When W₂Y₅O₁₂ (space group C2/m) is calculated with r²SCAN, the cell volume per atom is 13.2 Å³ per atom.
We ran the study of a defect (r2SCAN, against HSE06's band edges) on the point defect Niᵢ in Sc₂O₃ (space group R-3c) and found that its E_form (mid-gap Fermi level, growth conditions favoring the defect) is 1.93 eV and its interstitial E_f at EF = Eg/2 (elemental chemical potential) is 1.93 eV.
When V₃CAs (space group Cmcm) is calculated with r²SCAN, the net magnetization is 0.00 μB/atom.
We ran r²SCAN on GaSc₃O₆ (space group R-3) and found that its net magnetization is 0.00 μB/atom.
When the (0001) surface of Sc5N4 (space group R-3m) is calculated with r²SCAN (remark: on (0001), next to Sc), the r2SCAN dissociative adsorption energy of H₂ (adjacent fragments) is -2.51 eV.
When Ga₃Co₄Mn (space group Pmmm) is calculated with r²SCAN, the cell volume per atom is 11.7 Å³ per atom.
When GaGdF₆ (space group R-3) is calculated with r²SCAN, the E_f is -3.60 eV per atom.
When the (113) surface plane of CNSOF₅ (space group P-1) is calculated with r2SCAN+rVV10, the γ_surf is 0.13 J m⁻².
When the (211) surface plane of SnGe (space group F-43m) is calculated with r2SCAN+rVV10, the γ_surf is 1.02 J m⁻².
When Rh₄MnGe₂ (space group R-3m) is calculated with r²SCAN, the maximum local moment m_max is 3.74 μB, the magnetization is 0.00 T, the magnitude of the spin polarisation of the Fermi-level density of states is 0.00 % and the energy by which FM order is favored over the best competing order is -36 meV per magnetic atom.
We ran r²SCAN on the (11-20) surface plane of SnInPd₄Mn₂ (space group R-3m) and found that its γ_surf is 1.16 J m⁻².
When Ba24Sr11CrO36 (space group Pm) is calculated with r2SCAN0, the cell volume per atom is 19.5 Å³ per atom.
We ran r²SCAN on the (010) surface plane of Co₅Fe₆Mn (space group Cmmm) and found that its work function is 4.83 eV.
We ran r²SCAN on the (104) surface plane of Th₄SbTe₃ (space group P4/mmm) and found that its r2SCAN molecular adsorption energy of NH₃ is -1.04 eV.
We ran r²SCAN on Al₃PtZr₂ (space group R-3m) and found that its bulk modulus B0 is 146 GPa.
We ran r²SCAN on Ga₂CoCr (space group Fm-3m) and found that its net magnetization is 0.81 μB/atom.